DFT results

formula, case, method, remark, result
amorphous In-Ga-Zn oxide (In:Ga:Zn = 1:2:1), "O atom (bonded to 2 Ga and 1 Zn; 3.01 Å from the defect) at an O vacancy (charge 0; the missing O was bonded to 2 In, 1 Ga and 1 Zn; nearest metals Zn at 1.7 Å, In at 2.1 Å, In at 2.1 Å, Ga at 2.5 Å and In at 3.3 Å)", LAK on r2SCAN geometries, such values missed their lab check; a learned potential made the glass, ¹⁷O quadrupolar coupling constant C_Q 5.75 MHz
amorphous In-Zn oxide (In:Zn = 5:1), "O atom (bonded to 4 In at 2.13 to 2.23 Å), defect-free, quenched sample 7", r2SCAN with semicore states, "such values missed their lab check; a learned potential made the glass; the sign means little, as η is near 1", ¹⁷O quadrupolar coupling constant C_Q 2.21 MHz
amorphous In-Ga-Zn oxide (In:Ga:Zn = 3:1:1), "O atom (bonded to 3 In and 1 Ga at 1.88 to 2.29 Å), defect-free, quenched sample 6", r2SCAN with semicore states, such values missed their lab check; a learned potential made the glass, ¹⁷O quadrupolar coupling constant C_Q -2.45 MHz
amorphous In2O3, "O atom (bonded to 3 In; 3.87 Å from the defect) at interstitial H (charge -1; as a hydroxyl; nearest metals In at 2.6 Å, In at 2.7 Å, In at 2.7 Å, In at 2.9 Å and In at 2.9 Å)", LAK on r2SCAN geometries, "such values missed their lab check; a learned potential made the glass; metals trap two of the electrons, and in HSE06 such forms are almost never as stable as charge +1; includes a lasting rearrangement of the glass", ¹⁷O quadrupolar coupling constant C_Q 4.45 MHz
amorphous In-Ga-Zn oxide (In:Ga:Zn = 1:4:1), "O atom (bonded to 3 Ga at 1.81 to 2.05 Å), defect-free, quenched sample 6", r2SCAN with semicore states, such values missed their lab check; a learned potential made the glass, ¹⁷O quadrupolar coupling constant C_Q 5.58 MHz
"gallium zinc oxide (amorphous, 2 Ga per 1 Zn)", "O atom (bonded to 2 Ga and 2 Zn; 2.68 Å from the defect) at interstitial H (charge -1; as H on metal; nearest metals Ga at 1.7 Å, Zn at 1.8 Å, Ga at 2.2 Å, Zn at 3.0 Å and Ga at 3.1 Å)", HSE06 on r2SCAN geometries, such values missed their lab check; a learned potential made the glass; usually not the lowest form at this charge, ¹⁷O quadrupolar coupling constant C_Q -2.06 MHz
amorphous oxide with a metal composition of In:Ga:Zn = 2:1:2, "O atom (bonded to 3 In; 3.19 Å from the defect) at interstitial H (charge -1; as a hydroxyl; nearest metals Zn at 2.5 Å, In at 2.8 Å, In at 3.0 Å, In at 3.1 Å and Zn at 3.2 Å)", LAK on r2SCAN geometries, "such values missed their lab check; a learned potential made the glass; metals trap two of the electrons, and in HSE06 such forms are almost never as stable as charge +1", ¹⁷O quadrupolar coupling constant C_Q 2.66 MHz
"gallium zinc oxide (amorphous, 5 Ga per 1 Zn)", "O atom (bonded to 3 Ga; 3.60 Å from the defect) at an O vacancy with one H 2.1 Å away (charge -1; as H on metal; the missing O was bonded to 3 Ga; the metals nearest to the vacant site are Ga at 1.5 Å, Ga at 1.6 Å, Ga at 2.1 Å, Ga at 3.2 Å and Zn at 3.3 Å)", HSE06 on r2SCAN geometries, such values missed their lab check; a learned potential made the glass; metals trap two of the electrons, ¹⁷O quadrupolar coupling constant C_Q 5.74 MHz
"indium zinc oxide (amorphous, 1 In per 5 Zn)", "O atom (bonded to 4 Zn at 1.95 to 2.07 Å), quenched sample no. 5, free of defects", LAK on r2SCAN geometries, such values missed their lab check; a learned potential made the glass, ¹⁷O quadrupolar coupling constant C_Q 0.86 MHz
"indium zinc oxide (amorphous, 2 In per 1 Zn)", "O atom (bonded to 3 In; 3.45 Å from the defect) at an O vacancy (charge +2; the missing O was bonded to 3 In; nearest metals In at 2.4 Å, In at 2.5 Å, Zn at 2.8 Å, In at 3.2 Å and In at 3.4 Å)", r²SCAN, such values missed their lab check; a learned potential made the glass, ¹⁷O quadrupolar coupling constant C_Q 4.83 MHz; EFG asymmetry parameter η 0.46
amorphous In-Ga oxide (In:Ga = 1:5), "O atom (bonded to 3 Ga; 2.65 Å from the defect) at an O vacancy (charge 0; the missing O was bonded to 1 In and 2 Ga; nearest metals Ga at 1.6 Å, Ga at 2.1 Å, In at 2.2 Å, Ga at 3.0 Å and Ga at 3.3 Å)", r²SCAN, such values missed their lab check; a learned potential made the glass, ¹⁷O quadrupolar coupling constant C_Q 5.81 MHz; EFG asymmetry parameter η 0.25
amorphous In-Ga-Zn oxide (In:Ga:Zn = 2:3:1), "O atom (bonded to 2 In and 1 Ga; to 2 In and 2 Ga without the defect; 2.44 Å from the defect) at an O vacancy holding two H (charge 0; as two H on metals; the missing O was bonded to 2 In and 2 Ga; nearest metals Ga at 2.2 Å, In at 2.3 Å, In at 2.4 Å, Ga at 2.5 Å and In at 3.4 Å)", r²SCAN, "such values missed their lab check; a learned potential made the glass; the sign means little, as η is near 1", ¹⁷O quadrupolar coupling constant C_Q -3.60 MHz; EFG asymmetry parameter η 0.92
"indium zinc oxide (amorphous, 1 In per 3 Zn)", "O atom (bonded to 3 Zn; 3.95 Å from the defect) at interstitial H (charge +1; as a hydroxyl; nearest metals Zn at 2.2 Å, Zn at 2.3 Å, Zn at 2.5 Å, Zn at 2.7 Å and Zn at 2.7 Å)", r²SCAN, such values missed their lab check; a learned potential made the glass, ¹⁷O quadrupolar coupling constant C_Q 3.44 MHz; EFG asymmetry parameter η 0.82
amorphous InGaZnO4, "O atom (bonded to 2 In, 1 Ga and 1 Zn; 3.19 Å from the defect) at an O vacancy with one H 3.5 Å away (charge -1; as H on metal; the missing O was bonded to 3 In and 1 Zn; the metals nearest to the vacant site are Zn at 1.5 Å, Zn at 1.7 Å, Zn at 1.8 Å, Zn at 2.4 Å and Zn at 3.2 Å)", r²SCAN, "such values missed their lab check; a learned potential made the glass; metals trap two of the electrons, and in HSE06 such forms are almost never as stable as charge +1; includes a lasting rearrangement of the glass", ¹⁷O quadrupolar coupling constant C_Q -2.94 MHz; EFG asymmetry parameter η 0.53
amorphous In-Ga oxide (In:Ga = 2:1), "O atom (bonded to 4 In; 3.34 Å from the defect) at an O vacancy (charge 0; the missing O was bonded to 4 In; nearest metals In at 1.8 Å, In at 2.1 Å, In at 2.3 Å, In at 2.7 Å and Ga at 3.7 Å)", HSE06 on r2SCAN geometries, such values missed their lab check; a learned potential made the glass, ¹⁷O quadrupolar coupling constant C_Q 2.32 MHz
amorphous In-Ga-Zn oxide (In:Ga:Zn = 1:1:2), "O atom (bonded to 3 In and 1 Zn; 3.08 Å from the defect) at an O vacancy (charge 0; the missing O was bonded to 1 In and 2 Zn; nearest metals Zn at 1.6 Å, Zn at 1.6 Å, In at 2.1 Å, Zn at 2.8 Å and In at 3.0 Å)", HSE06 on r2SCAN geometries, such values missed their lab check; a learned potential made the glass, ¹⁷O quadrupolar coupling constant C_Q 1.54 MHz